Calculated properties

- VN [P-6m2], Mn dissolved, chemical-potential range limited by precipitation of the pure elements or by vacancies forming spontaneously, without other compounds as competing phases: RPBE on r2SCAN geometries (remark: the same calculation in r2SCAN missed its lab check; this route is in doubt) equilibrium activation energy for diffusion by the N vacancy mechanism, relative to its most stable site (V-rich limit) 6.08 eV, activation energy for N-vacancy-mediated diffusion at equilibrium under N-rich conditions, referenced to the most stable site 11.92 eV